When TaW$_5$ (Cmmm) is calculated with revTPSS, the ρ is 19.12 g/cm3 and the density of states at the Fermi level is 0.37 per eV per atom. We ran r²SCAN on La$_2$SnO$_5$ (Pnma) and found that its ρ is 6.04 g/cm3, its energy relative to the most stable decomposition products is 47 meV atom⁻¹ and its atomisation energy per atom is 6.20 eV/atom. We ran r²SCAN on rhombohedral Cr2Se3 (R-3) and found that its ρ is 5.53 g/cm3, its energy relative to the most stable decomposition products is -26 meV atom⁻¹, its atomisation energy per atom is 3.75 eV/atom and its density of states at the Fermi level is 0.03 per eV per atom. Measurements on Cr2Se3 (M (monoclinic, I2/m), C2/m) find a density of 5.84 g/cm³ (X-ray density). Measurements on Cr2Se3 (phase not stated) find a cohesive energy of 3.47 eV per atom (heats of formation). When chalcopyrite copper aluminum disulfide is calculated with r²SCAN, the ρ is 3.50 g/cm3, the energy relative to the most stable decomposition products is -62 meV atom⁻¹ and the atomisation energy per atom is 4.32 eV/atom. Experimentally, it has a density of 3.47 g/cm³ (chalcopyrite).